DFT results

With DFT (LDA), we obtain for HfSeTe [P3m1] an electronic DOS in a window of about ±0.2 eV centered on the Fermi energy of 0.232 states/eV per atom and an average band velocity magnitude at EF of 4.297 10⁵ m/s.

Calculations on the (010) surface of YIn2GaN4 [Cm] (5.4 Å film) with HSE06@PBE yield an E_vac − E_VBM of 5.22 eV.

Calculations on Na2FeO4 [Cmcm] with DFT (LDA) yield a maximum atom-resolved spin moment of 1.337 μB.

Calculations on the neutral O self-interstitial in Li4TiO4 [Cmcm] (36-atom cell, from the pure elements) with vdW-DF-cx (remark: doubtful: it includes the strain energy of another functional's geometry) yield a formation energy E_f of 0.73 eV.

Calculations on the (0 1 0) orthorhombic FeB4 surface (5.3 Å film) with PET-OMat-S (machine-learned potential) yield a surface energy σ of 3.87 J/m^2.

With vdW-DF, we obtain for a neutral Al-site vacancy in AlN [R-3m] (under +0.8% of biaxial strain in the (111) plane, 32-atom cell) (remark: doubtful: the moment doesn't fit the electron count, so bands are partly filled on this k-mesh) a net spin magnetic moment per cell of 0.545 μB and a maximum atom-resolved spin moment of 0.046 μB.

In the lab, NiSi (Pnma) shows a work function of 4.82 eV. With DFT (PBEsol), we obtain for the (1 0 0) MnP-type NiSi surface (7.7 Å film) a workfunction of 4.90 eV.

With PBE+D3(BJ), we obtain for an ultrathin sheet of HfZrN2Cl2 [C2/m] (2 layers) an EA of 4.54 eV.